Computed values

Crystal & Space group & Theory & Result \\
\hline
Sc2FeNiC & P4/mmm & r2SCAN & interband ε2 (3 eV) 12; interband ε2 (5 eV) 7.5 \\
D03 TaW3 & - & r2SCAN & interband ε2 (3 eV) 19; interband ε2 (5 eV) 17 \\
La3Cu2In7 & Cmmm & r2SCAN & interband ε2 (0.5 eV) 59; interband ε2 (0.75 eV) 47; interband ε2 (1 eV) 43; interband ε2 (1.25 eV) 29; interband ε2 (1.5 eV) 24; interband ε2 (2 eV) 19 \\
CaNiCuAs2 & I-4m2 & r2SCAN & interband ε2 (0.5 eV) 19; interband ε2 (0.75 eV) 18; interband ε2 (1 eV) 19; interband ε2 (1.25 eV) 35; interband ε2 (1.5 eV) 18; interband ε2 (2 eV) 12 \\